Hf on Si's site next to interstitial Na in α-quartz SiO2 (space group P3221) (net spin 0 μB at charge +1 and 1 μB at charge 0) was studied in r²SCAN (remark: one charge is never the lowest (negative U); from an extrapolated curve; such barriers missed their lab check, and real ones can be far lower), where its classical thermal barrier for electron capture from the 1D configuration-coordinate model, starting charge state +1 equals 0.08 eV and its Marcus barrier for electron capture in charge state +1 equals 0.09 eV.